Computed values

Calculations on orthorhombic Zr3TiN4 (space group Pmmm, #47) (+1.6% equibiaxial strain in (010)) with DFT (PBE) yield a density of states N(E) averaged over approximately E_F ± 0.2 eV of 0.387 states/eV per atom, an E_strained − E_unstrained of 9.487 meV per atom and an average of the two in-plane principal stresses (tension taken as positive) of 8.066 GPa.
Calculations on trigonal Ge2SbGaTe5 (space group P3m1, #156) (+0.8% equibiaxial strain in (0001)) with DFT (PBE) yield a density of states N(E) averaged over approximately E_F ± 0.2 eV of 0.249 states/eV per atom.
Calculations on rutile VO2 (space group P42/mnm) (+2.25% biaxial strain in the (110) plane) with CHGNet 0.3.0 (machine-learned potential) (remark: doubtful: it relaxed to a cell whose proportions differ from the given one's by over 8%) yield an E_strained − E_unstrained of 13.85 meV per atom and an average of the two in-plane principal stresses (tension taken as positive) of 9.771 GPa.
With GLLB-SC, we obtain for WMoSe2Te2 (space group P-6m2) (+1% biaxial strain in the (0001) plane) an electron band mass of 0.44 m0.